Simulation summary

formula, symmetry, system, theory, result
TaFeB, P-62m, -, r2SCAN meta-GGA, shear modulus 187 GPa; Young's modulus E 454 GPa
VFe₃Al₂, No. 164, -, r2SCAN meta-GGA, E_f -0.2 eV atom⁻¹
Sr₂Cu₂In, No. 166, -, r2SCAN+rVV10, computed bandgap energy 0.0 eV
Ga4GeC4, P63mc, (0001) surface, "HSE06, as a correction to r2SCAN+rVV10", ionization potential from the HSE06 hybrid functional 3.53 eV; depth of the HSE06 conduction band minimum below the vacuum level 2.01 eV
Hf₂NbC₂, No. 15, dilute solid solution of tungsten, r2SCAN meta-GGA, solution energy of W 0.82 eV; ΔH_sol(W) at saturation 0.94 eV; ΔV_rel(W) -2.9 Å^3
BaLa₂ZnO₅, No. 140, interstitial Ag, r2SCAN meta-GGA, binding energy E_b of one inserted Ag atom -4.39 eV; relaxation volume Ω_rel of an interstitial silver atom 34.4 Å^3; change in total magnetization of the cell upon insertion of one Ag atom 1 Bohr magnetons
Ba₃Co(CN)₃, No. 176, -, r2SCAN+rVV10, shear modulus 26 GPa; Young's modulus E 67 GPa
ThFe₅(0001), No. 191, slab: large, r2SCAN meta-GGA, r²SCAN adsorption energy of O -1.857 eV
Lu4Hf3O12, R-3, -, r2SCAN meta-GGA, shear modulus 95 GPa; Young's modulus E 240 GPa
W₂Si(101), No. 70, -, the study of adsorption in BEEF-vdW (on RPBE's structures), σ_BEEF-vdW(ΔE_ads(H)) 0.07 eV
Rh₃CuZn₄, No. 139, -, r2SCAN meta-GGA, atomic volume 13 Å³ per atom
Zn₂As₂O₇, No. 15, -, HSE06 hybrid DFT, computed E_g (direct) 4.18 eV
FeAl₃Si₂, No. 60, -, DFT (PBEsol), E_f -0.3 eV atom⁻¹
La₂MnN₃, No. 1, -, r2SCAN meta-GGA, largest atom-resolved magnetic moment 3.07 Bohr magnetons; saturation magnetic polarisation J_s 0.19 T; absolute value of the spin polarization at E_F 100 %; energy by which FM order is favored over the best competing order -72 meV per magnetic atom
YTa₃N₆(130), No. 26, -, r2SCAN meta-GGA, E_vac − E_VBM 5.1 eV
Cd₃In₂Se₆, No. 146, -, r2SCAN+rVV10, ρ 5.45 g/cc; energy relative to the most stable decomposition products 21 meV atom⁻¹; crystal binding energy relative to isolated atoms 3.00 eV atom⁻¹